With DFT (PBEsol), we obtain for boundary diffusion of Ti in fcc Ir along the Σ11 (113)[1-10] symmetric tilt boundary (remark: the same calculation in r2SCAN missed its lab check) an Em(Ti_Ir–V_Ir) along [1-10] of 1.45 eV and an Em(Ti_Ir–V_Ir) along [33-2] of 2.64 eV.